| Formula | Space group | Theory | Volumetric mass density [g/cm³] | Energy relative to the most stable decomposition products [meV/atom] | Cohesive energy of the solid [eV atom⁻¹] | Total DOS at the Fermi energy [per eV per atom] | experimental value |
|---|---|---|---|---|---|---|---|
| chalcopyrite CdSnAs2 | I-42d | r²SCAN+rVV10 | 5.65 | -52 | 2.90 | 0.00 | density 5.72 g/cm³ (chalcopyrite) |